DFT results

SrGa5(11-20) surface in #191, 11.4 Å film by PET-OMat-S (machine-learned potential) → surface energy 0.48 J/m2
Ag2Cu7(100) surface in #12, 20.8 Å film by MACE-MPA-0 (machine-learned potential) → surface energy 1.16 J/m2
WFePt2(110) surface in #123, 5.8 Å film by HSE06 (remark: doubtful: it includes the strain energy of another functional's geometry) → surface energy 2.69 J/m2
In5Sn2(001) surface in #12, 7.4 Å film by PET-OMAD-S (machine-learned potential) → surface energy 0.42 J/m2
Cs3ClBr2 in P-3m1, (10-10) surface, 17.4 Å film by r2SCAN → surface energy 0.24 J/m2
Sc3TiIr4(110) surface in #123, 4.4 Å film by HSE06 (remark: doubtful: it includes the strain energy of another functional's geometry) → surface energy 1.96 J/m2
Nb5Mo4Cu(101) surface in #123, 9.4 Å film by PBEsol → surface energy 3.21 J/m2
PtNi2B(010) surface in #63, 8.3 Å film by MS0 (remark: doubtful: it includes the strain energy of another functional's geometry) → surface energy 2.11 J/m2
Nb2RhAu2(010) surface in #71, 8.0 Å film by HISS+SOC (remark: doubtful: it includes the strain energy of another functional's geometry) → surface energy 2.30 J/m2
Ti6Sn2O in Fm-3m, (111) surface, 4.8 Å film by SevenNet-l3i5 (machine-learned potential) → surface energy 1.26 J/m2
Lu2Si2O7 in P21/c, (010) surface, 15.9 Å film by r2SCAN+rVV10 → surface energy 1.41 J/m2
Rh2ZnB(110) surface in #63, 8.4 Å film by r2SCAN → surface energy 2.17 J/m2
Sr2N2Cl(010) surface in #15, 8.1 Å film by r2SCAN+SOC (remark: doubtful: it includes the strain energy of another functional's geometry) → surface energy 0.70 J/m2
La2AuP2O(110) surface in #12, 8.0 Å film by HSE06 (remark: doubtful: it includes the strain energy of another functional's geometry) → surface energy 1.09 J/m2
Ba2PbF6 in Immm, (001) surface, 19.2 Å film by SOGGA → surface energy 0.46 J/m2
Ba2Ag2CoO2Se2(100) surface in #139, 4.0 Å film by HSE06 (remark: doubtful: it includes the strain energy of another functional's geometry) → surface energy 0.64 J/m2